PBEsol predicts that Ti2Ni-type Mg₂Pd (structure optimized with r2SCAN) has a ballistic conductance per unit area across the (001) plane of 0.464 ×10¹⁵ S/m², a ballistic conductance per unit area across the (110) plane of 0.468 ×10¹⁵ S/m² and a ballistic conductance per unit area across the (111) plane of 0.459 ×10¹⁵ S/m².

r2SCAN gives Ca₂Pt₂Cd (No. 71) (remark: not checked against measurements) a ballistic conductance per unit area across the (111) plane of 0.556 ×10¹⁵ S/m² and a direction-averaged specific Sharvin conductance of 0.513 ×10¹⁵ S/m².